r2SCAN+SOC gives Zn3Sc2Os in P4/mmm a formation energy from the elements of -0.33 eV per atom.